Within r2SCAN+rVV10, the reaction O-H* + Hf(NMe2)4 → O-Hf(NMe2)3* + HNMe2 (Hf(NMe2)4 = tetrakis(dimethylamido)hafnium) at a full inhibitor layer of benzotriazole (bound by benzotriazole + OH* → C6H4N3* + H2O; 4.2 per nm²) on amorphous HfO₂ with 6.7×10¹⁴ OH/cm² (1.19 nm² cell) (remark: a surface atom is drawn up, over an unknown barrier; an unconfirmed saddle; one patch of a glass that a learned potential made) is found to have a Bader charge of the reacting O atom at the transition state of -1.34 e, a Bader charge of the reacting H atom at the transition state of 0.54 e, a Bader charge of the reacting Hf atom at the transition state of 2.48 e and a Bader charge of the reacting N atom at the transition state of -1.25 e.